First-principles data

formula & symmetry & case & method & remark & result \\
\hline
ordered In0.5Al0.5As & R3m & conduction electrons & HSE06 with spin–orbit coupling & - & thermoelectric power at 600 K and a carrier density of 1e+18 cm⁻³ -284 μV/K; thermoelectric power at 600 K and a carrier density of 1e+19 cm⁻³ -131 μV/K; thermoelectric power at 600 K and a carrier density of 1e+20 cm⁻³ -108 μV/K \\
Al4CON2 & I-42m & conduction electrons & HSE06 with spin–orbit coupling & - & thermoelectric power at 600 K and a carrier density of 1e+18 cm⁻³ -465 μV/K; thermoelectric power at 600 K and a carrier density of 1e+19 cm⁻³ -270 μV/K; thermoelectric power at 600 K and a carrier density of 1e+20 cm⁻³ -105 μV/K \\
montroydite (HgO) & Pnma & holes & HSE06 with spin–orbit coupling & - & thermoelectric power at 600 K and a carrier density of 1e+18 cm⁻³ 753 μV/K; thermoelectric power at 600 K and a carrier density of 1e+19 cm⁻³ 555 μV/K; thermoelectric power at 600 K and a carrier density of 1e+20 cm⁻³ 359 μV/K; thermoelectric power at 600 K and a carrier density of 1e+21 cm⁻³ 174 μV/K \\
defect chalcopyrite ZnGa2Se4 & - & conduction electrons & HSE06 with spin–orbit coupling & - & thermoelectric power at 600 K and a carrier density of 1e+18 cm⁻³ -360 μV/K; thermoelectric power at 600 K and a carrier density of 1e+19 cm⁻³ -176 μV/K; thermoelectric power at 600 K and a carrier density of 1e+20 cm⁻³ -64 μV/K \\
LiSbF4 & P2_13 & conduction electrons & r2SCAN with spin–orbit coupling & - & thermoelectric power at 600 K and a carrier density of 1e+18 cm⁻³ -805 μV/K; thermoelectric power at 600 K and a carrier density of 1e+19 cm⁻³ -606 μV/K; thermoelectric power at 600 K and a carrier density of 1e+20 cm⁻³ -408 μV/K; thermoelectric power at 600 K and a carrier density of 1e+21 cm⁻³ -206 μV/K \\
sodium sulfide Na2S5 & Pnma & p-type transport & HSE06 with spin–orbit coupling & - & thermoelectric power at 600 K and a carrier density of 1e+18 cm⁻³ 717 μV/K; thermoelectric power at 600 K and a carrier density of 1e+19 cm⁻³ 519 μV/K; thermoelectric power at 600 K and a carrier density of 1e+20 cm⁻³ 322 μV/K; thermoelectric power at 600 K and a carrier density of 1e+21 cm⁻³ 135 μV/K \\
CaAl4O7 & C2/c & electrons & r2SCAN with spin–orbit coupling & - & thermoelectric power at 600 K and a carrier density of 1e+18 cm⁻³ -483 μV/K; thermoelectric power at 600 K and a carrier density of 1e+19 cm⁻³ -288 μV/K; thermoelectric power at 600 K and a carrier density of 1e+20 cm⁻³ -116 μV/K \\
PdSO4 & C2/c & p-type transport & HSE06 with spin–orbit coupling & The holes are so heavy that they may hop rather than move in bands, which the calculation assumes & thermoelectric power at 600 K and a carrier density of 1e+18 cm⁻³ 809 μV/K; thermoelectric power at 600 K and a carrier density of 1e+19 cm⁻³ 610 μV/K; thermoelectric power at 600 K and a carrier density of 1e+20 cm⁻³ 412 μV/K; thermoelectric power at 600 K and a carrier density of 1e+21 cm⁻³ 212 μV/K \\